Simulation summary

Compound & Space group & Functional & Density of states within about 0.4 eV of the Fermi energy [states/eV per atom] \\
\hline
Sc$_2$ZrO & Cmmm & r²SCAN & 0.845 \\